First-principles data

low cristobalite (silica) by PET-OMAD-S (machine-learned potential) => K_0 12 GPa [observed: bulk modulus 11.5 GPa (α-cristobalite (cristobalite I))]
tetragonal ordered Sc0.5In0.5N [P4/mmm] by PBEsol => polycrystalline shear modulus in the Voigt-Reuss-Hill approximation 121.1 GPa, Hill Young's modulus E_H 301.0 GPa, elastic modulus C11 383.8 GPa, elastic modulus C12 82.56 GPa, elastic modulus C13 128.0 GPa
alpha-quartz beryllium fluoride [P3_121] by PBEsol (remark: doubtful) => directionally averaged hole effective mass (harmonic mean) 6.060 m_0, Hill-averaged Poisson ratio 0.077 [observed: BeF2 (amorphous): Poisson's ratio 0.147 (298 K)]
hexagonal osmium (Os) [P6_3/mmc] by PET-OMAD-S (machine-learned potential) (remark: without LO-TO splitting) => highest-frequency Γ mode without LO–TO splitting 225 cm-1
cubic NaLi2P [Fm-3m] by r2SCAN => directionally averaged hole effective mass (harmonic mean) 0.396 m_0, polycrystalline shear modulus in the Voigt-Reuss-Hill approximation 30.17 GPa, Hill Young's modulus E_H 72.62 GPa, elastic modulus C11 75.52 GPa, elastic modulus C12 23.46 GPa
cadmium telluride (CdTe) by Stillinger-Weber (force field) => energy relative to wurtzite -0.01 meV/atom
SrZnAsF [P4/nmm] by PBEsol => K_0 60 GPa
Y2C [R-3m] by PBEsol => room-temperature resistivity 49.6 μΩ cm [observed: resistivity 446 μΩ cm (293 K)]